Simulation summary

tetragonal AgAuIn2Te4 (No. 111) / HSE06 / theoretical bandgap energy: 1.21 eV
CsRbSe (P4/nmm) / PBEsol / theoretical bandgap energy: 1.83 eV
monoclinic Cs2Cd5S6 (No. 6) / r2SCAN / theoretical bandgap energy: 1.27 eV
PdPt2Cl6 (C2/m) / HSE06 / theoretical bandgap energy: 1.99 eV
cubic ScCo5 (No. 216) / r2SCAN / theoretical bandgap energy: 0.00 eV
monoclinic Sr5SnBr6 (No. 12) / DD-r2SCANH with spin-orbit coupling / theoretical bandgap energy: 2.18 eV
tetragonal KRh2Te2 (No. 139) / r2SCAN+rVV10 / theoretical bandgap energy: 0.00 eV
tetragonal LiMgMn2Te4 (No. 82) / r2SCANh / theoretical bandgap energy: 0.00 eV
rhombohedral RbLaSe2 (No. 166) / HSE06 / theoretical bandgap energy: 3.01 eV
orthorhombic MgB4C2N2 (No. 18) / HSE06 / theoretical bandgap energy: 2.43 eV
Ta3Mn8Al5 (Pm-3m) / r2SCAN / theoretical bandgap energy: 0.00 eV
tetragonal RbLiHgCl4 (No. 82) / HSEsol / theoretical bandgap energy: 4.06 eV
Cs2MgHgF6 (P4/mmm) / HSE06 / theoretical bandgap energy: 4.13 eV
YbZrF6 (Fm-3m) / PBE0 / theoretical bandgap energy: 3.26 eV
orthorhombic NpWB4 (No. 55) / r2SCAN / theoretical bandgap energy: 0.00 eV
tetragonal Ba2Hg2Te3F2 (No. 119) / HSE06 / theoretical bandgap energy: 1.33 eV
orthorhombic MgSnSeBr2 (No. 63) / HSE06 / theoretical bandgap energy: 3.10 eV
monoclinic HgAu2SnTe4 (No. 7) / HSE06 / theoretical bandgap energy: 1.39 eV
tetragonal PbSO4 (No. 88) / HSE06 / theoretical bandgap energy: 5.42 eV
triclinic Ba3Cu2Ge7S18 (No. 1) / HSEsol / theoretical bandgap energy: 2.27 eV
tetragonal CaGa2S4 (No. 82) / r2SCAN+rVV10 / theoretical bandgap energy: 3.49 eV [measured: CaGa2S4 (orthorhombic, Fddd): band gap = 4.2 eV]
orthorhombic Pt2SBr2 (No. 47) / r2SCAN+rVV10 / theoretical bandgap energy: 0.32 eV
3R-ZrCl2 / HSE06 / theoretical bandgap energy: 1.40 eV
orthorhombic NbMnAs (No. 62) / LDA / theoretical bandgap energy: 0.00 eV